First-principles data

DFT (r2SCAN) run on In2ScYN4 in #11, neutral interstitial Y, 32-atom host supercell finished: maximum change in position of a host atom = 2.739 angstrom
hybrid DFT (HSE06) run on BaO8Cl2 in #70, neutral interstitial H atom, 44-atom host supercell finished: maximum change in position of a host atom = 0.629 angstrom
DFT (r2SCAN) run on W4VCN4 in #156, neutral N antisite on the C site, 40-atom host supercell (remark: doubtful: the cells may differ in a second way, such as a distortion that only some of them made, so their differences needn't come from the stated change) finished: maximum change in position of a host atom = 0.102 angstrom
DFT (r2SCAN) run on Ga2InP3 in #115, neutral interstitial H atom, 24-atom host supercell finished: maximum change in position of a host atom = 0.407 angstrom
hybrid DFT (HSE06) run on elpasolite NaCs2SbCl6, neutral interstitial O atom, 30-atom host supercell finished: maximum change in position of a host atom = 0.914 angstrom
DFT (r2SCAN) run on Ga3B3NAs5 in #3, neutral interstitial N, 24-atom host supercell finished: maximum change in position of a host atom = 0.586 angstrom
DFT (r2SCAN) run on Ti3NTe in #63, neutral interstitial H atom, 30-atom host supercell finished: maximum change in position of a host atom = 0.053 angstrom
DFT (r2SCAN) run on ZnHgSeTe in #156, neutral interstitial Te, 32-atom host supercell finished: maximum change in position of a host atom = 0.609 angstrom
DFT (r2SCAN) run on Hg7CdS3Te5 in #1, neutral S monovacancy (site 2 of 3), 32-atom host supercell finished: maximum change in position of a host atom = 2.233 angstrom
DFT (r2SCAN) run on Au6Ag2Ge in Cmmm, neutral Ag-on-Au antisite (next to 2 Ag, 7 Au and 2 Ge), 27-atom cell (remark: doubtful: the cells may differ in a second way, such as a distortion that only some of them made, so their differences needn't come from the stated change) finished: maximum change in position of a host atom = 0.227 angstrom
DFT (r2SCAN) run on MnBaS2O8 in #150, neutral interstitial Mn, 36-atom host supercell finished: maximum change in position of a host atom = 0.213 angstrom
DFT (r2SCAN) run on Ti7Co3 in P63mc, neutral H interstitial, 40-atom cell finished: maximum change in position of a host atom = 0.058 angstrom
DFT (r2SCAN) run on Ni2Pt2W in #12, neutral interstitial H atom, 30-atom host supercell finished: maximum change in position of a host atom = 0.088 angstrom
DFT (r2SCAN) run on ZnMo2O4 in #2, neutral Zn monovacancy, 42-atom host supercell finished: maximum change in position of a host atom = 0.933 angstrom
DFT (r2SCAN) run on FeY2C2 in #12, neutral C monovacancy (next to 1 Fe), 30-atom host supercell finished: maximum change in position of a host atom = 0.213 angstrom
DFT (r2SCAN) run on Hf2Ta2C3 in P-1, neutral C interstitial, 35-atom cell finished: maximum change in position of a host atom = 0.164 angstrom
DFT (r2SCAN) run on Zr2NbSi2 in P4/mbm, neutral H interstitial, 30-atom cell finished: maximum change in position of a host atom = 0.039 angstrom
DFT (r2SCAN) run on Pb2IrNaO6 in #146, neutral interstitial H atom, 40-atom host supercell finished: maximum change in position of a host atom = 0.242 angstrom
DFT (r2SCAN) run on Ti2PbSrO6 in #12, neutral O monovacancy (site 6 of 6), 40-atom host supercell finished: maximum change in position of a host atom = 0.435 angstrom
DFT (r2SCAN) run on InGa6AlN8 in F-43m, neutral In interstitial, 32-atom cell finished: maximum change in position of a host atom = 1.951 angstrom
DFT (r2SCAN) run on Ga2CdO4 in #111, neutral O monovacancy, 28-atom host supercell finished: maximum change in position of a host atom = 0.305 angstrom
DFT (r2SCAN) run on AlCu3Ca2Ge4 in #115, neutral Ge antisite on the Cu site (8-fold site), 30-atom host supercell finished: maximum change in position of a host atom = 0.141 angstrom
DFT (PBEsol) run on Sn2Ag2Mg2Sr in #166, neutral interstitial Sn, 28-atom host supercell finished: maximum change in position of a host atom = 0.789 angstrom
DFT (r2SCAN) run on GaTi in #2, neutral interstitial Ga, 32-atom host supercell finished: maximum change in position of a host atom = 0.346 angstrom
DFT (r2SCAN) run on GaIr2YCa in #5, neutral Ca antisite on the Y site, 35-atom host supercell finished: maximum change in position of a host atom = 0.080 angstrom
DFT (r2SCAN) run on NaCsSe in #129, neutral interstitial Se, 24-atom host supercell finished: maximum change in position of a host atom = 0.925 angstrom
DFT (r2SCAN) run on Al2Ag2Ba in #129, neutral interstitial O atom, 30-atom host supercell finished: maximum change in position of a host atom = 0.736 angstrom
DFT (r2SCAN) run on SnTl2MgS4 in #121, neutral interstitial S, 32-atom host supercell finished: maximum change in position of a host atom = 0.605 angstrom
DFT (r2SCAN) run on Ga3Co2 in #164, neutral interstitial Co, 30-atom host supercell finished: maximum change in position of a host atom = 0.147 angstrom
DFT (r2SCAN) run on Ti3HfC2N2 in #166, neutral interstitial O atom, 32-atom host supercell finished: maximum change in position of a host atom = 0.329 angstrom
DFT (r2SCAN) run on CdSr2TeO6 in #12, neutral interstitial Li atom, 30-atom host supercell finished: maximum change in position of a host atom = 0.454 angstrom
DFT (r2SCAN) run on InHf2N in #160, neutral interstitial N, 28-atom host supercell finished: maximum change in position of a host atom = 0.124 angstrom